Computed values

* Si, Au_Si-Cᵢ, charge 0, spin 3/2, about Cs symmetry, nucleus: Si with 4 Si at 2.32 to 2.36 Å, 3.31 Å from the atom with the most spin, mean of 2 alike: HSE06 (remark: a state with opposed spins is lower; the ground state is unsure; the isotropic part lacks core polarization) ²⁹Si A-tensor principal component of least magnitude -18.8 MHz, middle principal silicon-29 HFC value by magnitude -19.1 MHz, largest-magnitude principal value of the ²⁹Si hyperfine tensor -25.2 MHz
* 4H-SiC (P6₃mc, hexagonal), N_C-P_C, 4H polytype, charge +1, spin 1/2, on the hexagonal site of C and the hexagonal site of C, about C1 symmetry, nucleus: Si with 3 C at 1.87 to 1.89 Å and 1 N at 1.90 Å, 2.74 Å from the atom with the most spin: HSE06 (remark: sensitive to the k-mesh; the isotropic part lacks core polarization) ²⁹Si A-tensor principal component of least magnitude -7.67 MHz, middle principal silicon-29 HFC value by magnitude 8.48 MHz, largest-magnitude principal value of the ²⁹Si hyperfine tensor 9.57 MHz
* β-Si3N4 (P63/m), interstitial Ta, charge +2, spin 3/2, about S6 symmetry, nucleus: Si with 4 N at 1.73 to 1.74 Å, 5.76 Å from the atom with the most spin, mean of 6 alike: HSE06 (remark: the isotropic part lacks core polarization) ²⁹Si A-tensor principal component of least magnitude -0.20 MHz, middle principal silicon-29 HFC value by magnitude -0.24 MHz, largest-magnitude principal value of the ²⁹Si hyperfine tensor -0.53 MHz
* α-quartz SiO₂ (P3₂21, trigonal), Ga_Si center, charge 0, spin 1/2, about C1 symmetry, nucleus: Si with 4 O at 1.60 to 1.62 Å, 4.06 Å from the atom with the most spin: HSE06 (remark: HSE06, which gave the structure, may spread the hole too far; the isotropic part lacks core polarization) ²⁹Si A-tensor principal component of least magnitude 1.00 MHz, middle principal silicon-29 HFC value by magnitude 2.07 MHz, largest-magnitude principal value of the ²⁹Si hyperfine tensor 2.24 MHz